Calculated properties

Lu3Al5O12 garnet was studied in r²SCAN, where its position of the strongest infrared absorption band equals 713 cm⁻¹, its I_IR of the strongest band equals 2522 km/mol, its total IR intensity equals 14638 km/mol and its maximum polar-mode LO frequency ω_LO equals 869 cm⁻¹. CaHf(SO4)3 in R3c, #161 was studied in r²SCAN, where its position of the strongest infrared absorption band equals 951 cm⁻¹, its I_IR of the strongest band equals 3248 km/mol, its total IR intensity equals 15719 km/mol and its maximum polar-mode LO frequency ω_LO equals 1327 cm⁻¹.